Calculated properties

Compound, Symmetry, Method, Computed smallest direct gap [eV]
orthorhombic ordered AlP₀.₂₅As₀.₇₅, Pmm2, HSE06 hybrid DFT, 2.104
monoclinic AuNa₄IBrCl, P2/m, PBE0, 3.524